Calculated properties

| Crystal | System | Method | Remark | min. N-Si bond distance [Å] | d_max(N–Si) [Å] | H-to-acceptor distance in the hydrogen bond received from nitrogen [Å] |
|---|---|---|---|---|---|---|
| amorphous Si3N4 with 4.3 NH2 and 4.3 NH per nm² | surface N atom (bonded to 2 Si; accepting an H bond from N; 1.8 Å below the adsorbate-free surface's top heavy atom) beside intact adsorbed BuNH2, coverage 0.86 per nm² | r2SCAN+rVV10 | one small patch, and a learned potential made the glass; the surface is metastable, as it has a lower form; a bond of the surface opens | 1.64 | 1.66 | 1.75 |